Computed values

Q: What does PBE give for VTiW2O8 (Pmmm, orthorhombic) (+3.6% shear strain between [010] and [001]) (remark: doubtful)?
A: The stress in shear is 1.894 GPa.

Task: estimate the r2SCAN result for Mg2GeZnS4 (P4mm, tetragonal) (+1.5% shear strain between [100] and [001]).
Answer: stress in shear 0.655 GPa

Q: What does r2SCAN give for hcp Al (+4.5% shear strain between [1-100] and [11-20])?
A: The stress in shear is 1.830 GPa.

Q: What does PBEsol+D3(BJ) give for CsCNS (Pnma, orthorhombic) (+3.6% shear strain between [010] and [001])?
A: The stress in shear is 0.085 GPa.

Task: estimate the PBE result for Te (Pm-3m, cubic) (+4.5% shear strain between [110] and [001]).
Answer: stress in shear 0.237 GPa

Task: estimate the r2SCAN result for Bi3Y4Sb (Pm-3m, cubic) (+4.5% shear strain between [110] and [001]).
Answer: stress in shear 0.989 GPa

Q: What does PBEsol give for AlCuMn2 (Pmmm, orthorhombic) (+1.5% shear strain between [010] and [100]) (remark: doubtful)?
A: The stress in shear is 1.913 GPa.

Task: estimate the rigid-ion Morse (force field) result for ZrSi3O8 (C2, monoclinic) (+1.5% shear strain between [010] and [100]).
Answer: stress in shear -0.148 GPa

Task: estimate the PBE result for In4SbBi3 (Pmma, orthorhombic) (+4.5% shear strain between [100] and [001]).
Answer: stress in shear 0.809 GPa

Task: estimate the GFN1-xTB (tight binding) result for Ti3HfO8 (P-4m2, tetragonal) (+6.75% shear strain between [110] and [001]).
Answer: stress in shear 1.951 GPa